W12TaSc7O48 (space group No. 1) by r2SCAN (remark: the magnetic order is undecided) -> magnetization M 0.03 μB/atom
AlPt2 (space group No. 51) by r2SCAN -> magnetization M 0.00 μB/atom